At the DFT-r2SCAN level, AgLuTe2 in P-421m, #113 shows a formation energy of -1.00 eV/atom.